compound & symmetry & system & functional & computed electronic band gap [eV] \\
\hline
Mn$_6$Co$_2$CN & P4/mmm, No. 123 & on the lattice of Mn6Hg2CN & TPSS & 0.0 \\